Q: What does r²SCAN give for Zn₄Au₅ [P6₃/mcm, no. 193]?
A: The unscreened Drude plasma energy is 6.37 eV, the −ε′/ε″ (633 nm) is 1.3, the absorptance averaged over the solar spectrum in the opaque limit is 21 %, the daylight transmission at 10 nm thickness is 27 %, the energy width ΔE of the hyperbolic window is 0.00 eV and the avg. Im ε_inter for λ from 800 to 2500 nm is 49.

Q: What does r²SCAN give for thorium dodecaboride (ThB₁₂) [Fm3̄m, no. 225]?
A: The unscreened Drude plasma energy is 5.83 eV, the energy of the lowest-lying plasmon is 1.63 eV, the optical transparency window width ΔE above the plasmon is 0.00 eV, the absorptance averaged over the solar spectrum in the opaque limit is 48 %, the daylight transmission at 10 nm thickness is 31 % and the avg. Im ε_inter for λ from 800 to 2500 nm is 6.6.